Calculated properties

compound & case & theory & remark & peak total electron-impact ionization cross section [Å²] & electron energy at the peak of the ionization cross section [eV] \\
\hline
gaseous HfF2 & name: hafnium difluoride & binary-encounter-Bethe (BEB) theory on Hartree-Fock orbitals with an ωB97M-V threshold & not checked against measurements; Hartree-Fock's electronic state may differ from DFT's; the spin-orbit correction may lower a closed shell slightly too much & 6.18 & 82 \\
gaseous TaH2F & name: fluorodihydridotantalum & binary-encounter-Bethe (BEB) theory on Hartree-Fock orbitals with an ωB97M-V threshold & not checked against measurements; Hartree-Fock's electronic state may differ from DFT's & 6.95 & 71 \\
gaseous [InH3]2 & name: indium trihydride dimer & binary-encounter-Bethe (BEB) theory on Hartree-Fock orbitals with an ωB97M-V threshold & not checked against measurements & 10.1 & 72 \\
gaseous Mo(CO)4(OH2) & name: aquatetracarbonylmolybdenum & binary-encounter-Bethe (BEB) theory on Hartree-Fock orbitals with an ωB97M-V threshold & not checked against measurements; Hartree-Fock's electronic state may differ from DFT's & 18.5 & 88 \\
gaseous MnMe & name: methylmanganese & binary-encounter-Bethe (BEB) theory on Hartree-Fock orbitals with an ωB97M-V threshold & not checked against measurements; Hartree-Fock's electronic state may differ from DFT's; a ground state's spin is unsure & 7.32 & 64 \\
gaseous TaCl5(CO) & name: carbonylpentachlorotantalum & binary-encounter-Bethe (BEB) theory on Hartree-Fock orbitals with an ωB97M-V threshold & not checked against measurements; its ionization threshold is unsure; Hartree-Fock's electronic state may differ from DFT's & 20.4 & 76 \\
gaseous ZrOBr & name: bromooxozirconium & binary-encounter-Bethe (BEB) theory on Hartree-Fock orbitals with an ωB97M-V threshold & not checked against measurements; Hartree-Fock's electronic state may differ from DFT's & 10.2 & 66 \\
gaseous SiHCl2Br & name: bromodichlorosilane & binary-encounter-Bethe (BEB) theory on Hartree-Fock orbitals with an ωB97M-V threshold & not checked against measurements & 12.6 & 68 \\